Computed values

TlInSe₂ (R3̄m), temperature: 600, carriers: electrons, doping: 19 by AMSET in r2SCAN with spin-orbit coupling => Seebeck coefficient with 10¹⁹ electrons per cm³ at 600 K by AMSET -221 μV/K
SrAgSb (P63/mmc), temperature: 600, bands: hse06, carriers: electrons, doping: 19 by AMSET without the carriers' screening of phonons (r2SCAN's bands fitted to HSE06's, with spin-orbit coupling) => Seebeck coefficient with 10¹⁹ electrons per cm³ at 600 K by AMSET -354 μV/K